When Sn3AlLa4 (Pmm2, No. 25) is calculated with r²SCAN, the ρλ figure of merit along the worst transport axis is 237 ×10⁻¹⁶ Ω m².
We ran r²SCAN on NbMn2Ga5 (I4/mmm) and found that its ρλ figure of merit along the worst transport axis is 22.2 ×10⁻¹⁶ Ω m² and its spin polarization of the current is 10 %.